Computed values

orthorhombic BiAgSCl$_{2}$ [Cmcm, no. 63] / r²SCAN+rVV10 / volumetric mass density 5.89 g/cm³ / energy relative to competing phases -25 meV atom⁻¹ / cohesive energy (E$_{coh}$) 3.09 eV atom⁻¹
tetragonal ULi$_{3}$O$_{4}$ [I4/mmm, no. 139] / r²SCAN+U / volumetric mass density 6.41 g/cm³ / energy relative to competing phases -37 meV atom⁻¹
Zr2Ru [I4/mmm] / r2SCAN meta-GGA / volumetric mass density 8.23 g/cm³ / cohesive energy (E$_{coh}$) 6.33 eV atom⁻¹ / density of states at the Fermi level 0.909 per eV per atom
LiCaFeN2 [C2/m] / r2SCAN meta-GGA / volumetric mass density 3.17 g/cm³ / cohesive energy (E$_{coh}$) 4.24 eV atom⁻¹
tetragonal TcLaPO [P4/nmm, no. 129] / DFT (PBEsol) / volumetric mass density 6.83 g/cm³ / density of states at the Fermi level 0.61 per eV per atom
Ba6HgSn3Ta2O18 [I4/m] / r2SCAN meta-GGA / volumetric mass density 7.71 g/cm³ / energy relative to competing phases 31 meV atom⁻¹ / cohesive energy (E$_{coh}$) 5.64 eV atom⁻¹
orthorhombic ZnBePt [Cmcm, no. 63] / r2SCAN meta-GGA / volumetric mass density 12.23 g/cm³ / cohesive energy (E$_{coh}$) 4.18 eV atom⁻¹ / density of states at the Fermi level 0.224 per eV per atom
rhombohedral Sc$_{4}$NaSe$_{5}$ [R3m, no. 160] / DFT (PBEsol) / volumetric mass density 4.76 g/cm³ / density of states at the Fermi level 0.51 per eV per atom
rhombohedral AuNa$_{3}$Te$_{2}$ [R-3c, no. 167] / r²SCAN+rVV10 / volumetric mass density 4.74 g/cm³ / energy relative to competing phases -10 meV atom⁻¹ / cohesive energy (E$_{coh}$) 2.89 eV atom⁻¹
monoclinic LiTeF$_{5}$ [C2, no. 5] / DFT-LDA / volumetric mass density 4.09 g/cm³
tetragonal NaBrCl$_{4}$ [P4/mbm, no. 127] / r2SCAN meta-GGA / volumetric mass density 2.52 g/cm³ / energy relative to competing phases 104 meV atom⁻¹ / cohesive energy (E$_{coh}$) 1.92 eV atom⁻¹
tetragonal Al$_{5}$Zn$_{2}$Sc$_{6}$Li$_{5}$ [P4/mmm, no. 123] / DFT (PBEsol) / volumetric mass density 2.87 g/cm³ / density of states at the Fermi level 0.42 per eV per atom